We ran r2SCAN on cubic Zr₄Fe₂N (Fd-3m) and found that its density of electronic states at εF is 0.72 per eV per atom. When tetragonal Sr₂Pd₃InAs₄ (P-4m2) is calculated with r2SCAN, the density of electronic states at εF is 0.44 per eV per atom. We ran r2SCAN on tetragonal CeMnGe (P4/nmm) and found that its density of electronic states at εF is 0.32 per eV per atom. When La3Ni2Rh2As4 (P-3m1) is calculated with r2SCAN, the density of electronic states at εF is 0.46 per eV per atom. When tetragonal Pd₉Al₂Sb (P4/mmm) is calculated with r2SCAN, the density of electronic states at εF is 0.63 per eV per atom. We ran r2SCAN on Ca2Cu2Ge (C2/c) and found that its density of electronic states at εF is 0.24 per eV per atom. When orthorhombic Y₇Ru₂Bi₂ (Imm2) is calculated with r2SCAN, the density of electronic states at εF is 0.61 per eV per atom. We ran r2SCAN on hexagonal Pd₆GaSn₂ (P-62m) and found that its density of electronic states at εF is 0.33 per eV per atom. When orthorhombic CaCuZn₂ (Cmcm) is calculated with r2SCAN, the density of electronic states at εF is 0.41 per eV per atom. We ran r2SCAN on GaCr3VSe8 (R3m) and found that its density of electronic states at εF is 0.32 per eV per atom. When tetragonal Pt₅Ag₂Zn (I4/mmm) is calculated with r2SCAN, the density of electronic states at εF is 0.80 per eV per atom. We ran r2SCAN on orthorhombic La₂In₂Sn (Cmcm) and found that its density of electronic states at εF is 0.50 per eV per atom. When cubic Zr₆Zn₂₃Si (Fm-3m) is calculated with r2SCAN, the density of electronic states at εF is 0.24 per eV per atom. When monoclinic Pt₂CrS₆ (C2/m) is calculated with r2SCAN+rVV10, the density of electronic states at εF is 0.36 per eV per atom. When Rh3ZnGa2 (P4/mmm) is calculated with r2SCAN, the density of electronic states at εF is 0.22 per eV per atom. We ran r2SCAN on monoclinic La₅Ga₄ (C2/m) and found that its density of electronic states at εF is 0.75 per eV per atom. When tetragonal Th₃Ga₂ (P4/mbm) is calculated with r2SCAN, the density of electronic states at εF is 1.01 per eV per atom. We ran r2SCAN on cubic Mn₃Ni₉Ga₃Al (Pm-3m) and found that its density of electronic states at εF is 0.63 per eV per atom. When tetragonal ErNi₉In₂ (P4/mbm) is calculated with r2SCAN, the density of electronic states at εF is 0.77 per eV per atom. When tetragonal SrAgGa₃ (I-4m2) is calculated with r2SCAN, the density of electronic states at εF is 0.30 per eV per atom. When tetragonal UPd₅Al₂ (I4/mmm) is calculated with r2SCAN, the density of electronic states at εF is 0.62 per eV per atom. When tetragonal Y₄Ni₄Bi₃Sb₅ (P-4m2) is calculated with r2SCAN, the density of electronic states at εF is 0.51 per eV per atom. We ran r2SCAN+U on tetragonal Sr₆FeTi₃O₁₄ (P4mm) and found that its density of electronic states at εF is 0.028 per eV per atom. When rhombohedral Y₈P₃NTe₄ (R-3m) is calculated with r2SCAN, the density of electronic states at εF is 0.36 per eV per atom.